Computed values

Q: What does hybrid DFT (HSE06) give for GaInPAs(100) surface (Pmm2) (t_film = 10.1 Å)?
A: The mean distance to the nearest neighbour is 2.461 Å, the distance between the film's outermost nuclei is 8.996 Å and the shortest distance between two atoms is 2.328 Å.